Computed values

compound	space group	system	functional	remark	result
AgHS	Aem2	sheet, 4 monolayers	r2SCAN+D3(BJ)	-	cleavage energy 0.4 J/m^2
In₆P₅As	Pmm2	neutral V_In defect (site 2 of 4), 24-atom supercell, referenced to the pure elements	optB88-vdW	doubtful: it includes the strain energy of another functional's geometry	energy of formation 3.8 eV
CaMg6In4	P-6m2	-	mTASK	-	density of states within about 0.4 eV of the Fermi energy 0.298 states/eV per atom
Hg₃STe₂	Imm2	(010) surface plane, film 6.7 angstroms in thickness	DFT (LDA)	-	ionisation energy 5.3 eV
InGa₆As₇	I4̄m2	Sb_As defect (site 4 of 4), 1-in-35 replacement	DFT-r2SCAN	-	unit cell dimension a 4.054 Å; c 40.33 Å; doped-site bond distance d_avg, averaged over the 4 nearest neighbours 2.670 Å; ΔV_atom/V_atom 0.685 %
NiTcBr₆	P3̄1m	neutral Brᵢ defect, 24-atom supercell, referenced to the pure elements	MACE-MPA-0 (machine-learned potential)	doubtful: it includes the strain energy of another functional's geometry	energy of formation 1.6 eV
Co₄B₆O₁₃	I4̄3m	-	PBEsol+DMFT	not the ground state	maximum PM-phase persistent d-shell moment 2.865 μB; largest instantaneous d-shell magnetic moment 2.888 μB
Au₂CuIn₂Sn	P4̄m2	Cd_In defect (4-fold site), 1-in-8 replacement	BEEF-vdW	doubtful: it includes the strain energy of another functional's geometry	substitutional energy 0.1 eV
BaSrNCl	R3m	(112̄0) surface plane, film 3.9 angstroms in thickness	DFT-r2SCAN	-	ionisation energy 2.5 eV
Pt₅Ni	-	(010) film, approximately 12 Å thick, with Pd on the outermost Pt sites	DFT-HSE06	doubtful	E_vac − E_F 4.9 eV
Pb₄SnSe₅	Immm	-	DFT-HSE06	-	calculated bandgap 0.5 eV
Sc₄AgZn₅	P4/mmm	(110) surface plane, film 4.6 angstroms in thickness	DFT-r2SCAN	-	E_vac − E_F 3.8 eV
LaPtAlSi₂	I4mm	(100) surface plane, film 8.7 angstroms in thickness	DFT-r2SCAN	-	density of states within about 0.2 eV of the Fermi energy 0.394 states/eV per atom
cubic K₂GeF₆	-	(110) surface plane, film 8.7 angstroms in thickness	WC	-	calculated smallest direct gap 6.309 eV
HfTa₃Si₂	Fmm2	neutral V_Hf defect, calculated in a cell of 36 atoms	HSE12s	-	density of states within about 0.4 eV of the Fermi energy 0.456 states/eV per atom
Sr₂Pd₂Bi₃	C2/m	-	DFT-HSE06	doubtful: it includes the strain energy of another functional's geometry	formation energy from the elements -0.7 eV/atom
AlAsSiS	P3m1	-	PET-MAD-S 1.6+D3(BJ) (machine-learned potential)	-	G_VRH 23.35 GPa; polycrystalline Young's modulus (Hill) 58.07 GPa; elastic stiffness constant C11 129.9 GPa; elastic stiffness constant C12 32.52 GPa; elastic stiffness constant C13 14.39 GPa; elastic stiffness constant C33 33.46 GPa
Sr6Pt2Au	P-31m	(11-20) surface, 14.8 Å film	DFT-PBEsol	-	E_vac − E_F 2.6 eV
HfCrS₂Te₂	P2/m	sheet, 2 monolayers	DFT-HSE06	-	calculated bandgap 0.0 eV
Ga2Al2AsSb3	Cm	(010) surface, 4.3 Å film	rMS-RPBEl	doubtful: it includes the strain energy of another functional's geometry	surface energy σ 0.4 J/m^2
YSiTe₃	P3̄1m	sheet, 1 layer thick	v2-sregTM	-	hole effective mass (harmonic mean over directions) 0.267 m₀
tetragonal Heusler Rh₂CoSb	-	(100) surface plane, film 3.9 angstroms in thickness	DFT (LDA)	-	density of states within about 0.2 eV of the Fermi energy 1.643 states/eV per atom; electron spin polarization in an energy window around E_F -48.18 %; largest atomic spin magnetic moment 1.768 μB
WSi4C5	R3m	-	DFT-r2SCAN	doubtful: the cell's symmetry or starting geometry may have kept it from a lower structure	density of states within about 0.4 eV of the Fermi energy 0.238 states/eV per atom
LaSi₂TaO₈	I4̄	neutral Siᵢ defect, calculated in a cell of 24 atoms	DFT-r2SCAN	-	maximum host-atom displacement 0.769 Å
NbNi₃	-	(001) film, approximately 14 Å thick, with Ta on the outermost Nb sites	DFT-r2SCAN	-	density of states within about 0.2 eV of the Fermi energy 0.587 states/eV per atom
K₂LaReN₄	I4̄	-	PET-OMat-S (machine-learned potential)	doubtful: it relaxed to a cell whose proportions differ from the given one's by over 8%	bulk modulus B 41 GPa
KSnH	P21/m	-	HLE16	doubtful	mean clamped-ion dielectric constant 6.387; directionally averaged long-wavelength refractive index 2.527
Y₅Te	P4/mmm	(110) surface plane, film 13.4 angstroms in thickness	DFT-HSE06	-	E_vac − E_F 2.8 eV
TaMoSi	P-62m	-	PET-OMat-S (machine-learned potential)	-	bulk modulus B 217 GPa
TaP	I4₁md	neutral Nᵢ defect, P-rich limit, 36-atom supercell	rev-vdW-DF2	doubtful: it includes the strain energy of another functional's geometry	energy of formation 1.3 eV
Si₂Te₃	-	sheet	DFT (LDA)	-	density of states within about 0.4 eV of the Fermi energy 0.355 states/eV per atom
L12 VCo₃	-	Zn_V defect, 1-in-8 replacement	r2SCAN+SOC	-	density of states within about 0.4 eV of the Fermi energy 0.964 states/eV per atom